Crystal & System & Theory & Remark & Result \\
\hline
Cl$_2$/H(1 ML, fcc)/Ru(0001) & coverage 0.99 per nm², intact & r2SCAN+rVV10 & at best metastable, as a reacted form is lower in r2SCAN+rVV10 & net Bader charge of the adsorbate -0.12 e; Δφ upon adsorption 0.38 eV \\
(2,4-dimethylpentadienyl)(ethylcyclopentadienyl)ruthenium adsorbed on α-cristobalite SiO2(101) with 2.4 OSiMe3 and 2.4 OH per nm² & coverage 0.61 per nm², intact & r2SCAN+rVV10 & distant slab atoms move, so it may depend on the cell's size; one of several forms of this termination & net Bader charge of the adsorbate 0.01 e; adsorption-induced vacuum level shift 0.30 eV \\
O(ads) on Mo(110) predosed with Br to 5.3 atoms per nm² & 1.12 nm² cell & rev-vdW-DF2 & - & net Bader charge of the adsorbate -1.05 e; work function shift upon adsorption 0.08 eV; largest harmonic frequency of the adsorbed species 519 cm^-1 \\
H2O2 adsorbed on bare cubic TaN(100), distorted & coverage 0.65 per nm², intact & r2SCAN+rVV10 & the thin slab distorts; the surface is metastable, as it has a lower form; at best metastable, as a reacted form is lower in r2SCAN+rVV10 & net Bader charge of the adsorbate -0.07 e; Δφ upon adsorption 0.09 eV \\
Ir(C$_2$H$_4$)(ads) on Zn-precovered Ir(111) with an Zn areal density of 9.7 × 10^14 cm⁻² & 1.03 nm² cell & rev-vdW-DF2 & - & net Bader charge of the adsorbate -0.35 e; work function shift upon adsorption -0.12 eV; largest harmonic frequency of the adsorbed species 3112 cm^-1 \\
adsorbed CHCHCHCHCH on Rh(111) with preadsorbed CO at 4.0 per nm² & 1.01 nm² cell & rev-vdW-DF2 & - & net Bader charge of the adsorbate -0.22 e; work function shift upon adsorption -0.84 eV; largest harmonic frequency of the adsorbed species 3066 cm^-1 \\